When N3 Nb2 Ta1 (Amm2) (+4.5% uniaxial strain along [010]) is calculated with GGA-PBEsol, the length of lattice vector a is 2.846 angstrom, the cell parameter along the b axis is 3.063 angstrom, the cell parameter along the c axis is 15.02 angstrom, the ρ is 10.37 g cm⁻³, the mean distance to the closest neighbouring atom is 2.203 angstrom and the shortest N–X distance (X in the first shell) is 2.187 angstrom.
We ran DFT-LDA on defect chalcopyrite cadmium gallium selenide (-1% biaxial strain in the (001) plane) and found that its harmonic average of the effective mass of holes over crystal directions is 0.281 m_0.
We ran r2SCAN meta-GGA on Hf2 O6 Pb1 Sn1 (Amm2) (remark: without LO-TO splitting) and found that its highest-frequency Γ mode without LO–TO splitting is 744 1/cm.
When B2 CoFe (Pm3̄m) (at 7.5 GPa) is calculated with GGA-PBE, the electronic density of states near the Fermi level (within about 0.2 eV) is 0.708 states/eV per atom, the near-E_F spin polarization is -60.31 % and the maximum site-projected spin moment is 2.760 μ_B. In experiments on Fe0.5Co0.5 (B2, Pm-3m) at ambient pressure, the ordered moment is 3 μB (for Fe, ordered alloy, approximate value, polarised neutron diffraction).
When Ir2 Ni1 Pt1 Si4 (Pm) is calculated with GGA-PBE, the volume per atom is 14.3 Å³ per atom.
When N8 Te1 W1 Zn6 (Pm) (+1.2% uniaxial strain along [001]) is calculated with GGA-PBE, the E(ε) − E(0) is 0.997 meV per atom and the uniaxial stress (+ tensile, − compressive) is 2.070 GPa.
We ran GGA-PBE on AlN (F-43m) (-1.6% biaxial strain in the (110) plane) and found that its calculated bandgap energy is 3.18 eV. As measured, unstrained AlN (zinc blende, F-43m) has a band gap of 5.34 eV (indirect).
We ran GGA-PBEsol on Cr1 N2 W1 (P3m1) (P3m1 order with 6% unlike pairs) and found that its electronic density of states near the Fermi level (within about 0.4 eV) is 0.555 states/eV per atom.